Calculated properties

Crystal & Functional & Remark & Common logarithm of the rate constant of the forward reaction in s⁻¹ per site, at 200 °C and unit coverages & Common logarithm of the rate constant of the forward reaction in s⁻¹ per site, at 300 °C and unit coverages & Common logarithm of the rate constant of the forward reaction in s⁻¹ per site, at 400 °C and unit coverages & log10 of the reverse rate coefficient in s⁻¹ per surface site at 300 °C, for unit coverages of the reacting species \\
\hline
surface reaction CH$_3$C(CH$_2$)C(CH$_3$)CHO(ads) + O(ads) → CH$_3$C(CH)C(CH$_3$)CHO(ads) + OH(ads) on Ru(10-15) & harmonic transition-state theory on rev-vdW-DF2 & this method missed its lab check on barriers & -6.1 & -2.7 & -0.3 & 2.5 \\